perovskite SrZrO3 with 1 Bi and 1 Li both substituting for Sr per 8 formula units (lowest-energy configuration found, zero stress, space group Pm) was studied in r²SCAN+rVV10 (remark: not checked against measurements; another form of the cell is lower in this method), where its effective coordination number of Li equals 3.8, its maximum atomic displacement of Li relative to its ideal position equals 0.84 Å, its mean Bi–X distance (X = bonded atom) equals 2.444 Å, its min. Bi bond length equals 2.359 Å, its effective coordination number of Bi equals 6.1 and its maximum atomic displacement of Bi relative to its ideal position equals 0.38 Å.
P/Li co-substituted rutile TiO2 (3 P and 1 Li per 16 f.u., each replacing one Ti) (stress-free P1 structure, lowest-energy arrangement identified) was studied in r²SCAN+rVV10 (remark: not checked against measurements; the rutile cell can't hold a distortion that may lower it), where its effective coordination number of Li equals 4.7, its maximum atomic displacement of Li relative to its ideal position equals 0.29 Å, its mean P–X distance (X = bonded atom) equals 1.544 Å, its min. P bond length equals 1.518 Å, its effective coordination number of P equals 4 and its maximum atomic displacement of P relative to its ideal position equals 0.81 Å.
Within r²SCAN+rVV10, perovskite BaZrO3 with 1 La and 1 Li both substituting for Ba per 8 formula units (lowest-energy configuration found, zero stress, space group Pm) (remark: not checked against measurements) is found to have an effective coordination number of Li of 2.9, a maximum atomic displacement of Li relative to its ideal position of 1.14 Å, a mean La–X distance (X = bonded atom) of 2.691 Å, a min. La bond length of 2.576 Å, an effective coordination number of La of 9.2 and a maximum atomic displacement of La relative to its ideal position of 0.11 Å.